DFT results

[r²SCAN-D4//ωB97X-D3(BJ)] gas-phase reaction MoOCl4 + Si(CH3)(OSiH3)3 → MoO(CH3)Cl3 + SiCl(OSiH3)3, second reactant: a molecular model of a methyl; surface modeled: a low-k organosilicate (remark: not checked against measurements): ΔH‡(298 K) relative to separated reactants on the singlet surface = 175.1 kJ/mol
[PBEsol on HSE06 geometries] amorphous Al2O3 on amorphous Si3N4, model's 51 N atoms bonded to three Si in the amorphous Si3N4 in a stack (remark: atoms' shifts narrowly missed their lab check; one small model of the interface): average initial-state nitrogen 1s core-level binding energy shift with respect to the mean line position within the amorphous Si3N4 = 0.02 eV, minimum N 1s binding energy shift without final-state screening, measured from the average line inside the amorphous Si3N4 = -1.12 eV, max. initial-state N 1s BE shift (vs. mean BE inside the a-Si3N4) = 1.14 eV
[PBEsol on HSE06 geometries] β-silicon nitride, As_Si defect, charge -2, spin 1/2, about C1 symmetry, nucleus: N with 2 Si at 1.64 Å, 2.46 Å from the atom with the most spin (remark: this charge is never the stable one): ¹⁴N isotropic hyperfine coupling constant = 38.6 MHz, ¹⁴N anisotropic hyperfine constant b (A∥ = a + 2b) = 5.52 MHz, ¹⁴N nuclear quadrupole coupling constant = -1.42 MHz, integrated spin magnetization in the atom's Voronoi volume = 0.130 electrons
[r²SCAN+rVV10] 2×1-reconstructed (100) face of germanium with one hydrogen atom chemisorbed on every dimer atom, band of the rock of CH3 bonded to N (mixed with the antisymmetric N-C stretch of CH3 bonded to N; the 3rd highest in wavenumber of 3 such; one mode per cell) at the reacting site after the step Ge-H* + SiMe3(NMe2) → Ge-NMe2* + SiHMe3, in-plane cell area of 1.3 nm² (remark: the product may have lower forms): harmonic frequency = 1068 cm-1, harmonic frequency with H replaced by D = 829 cm-1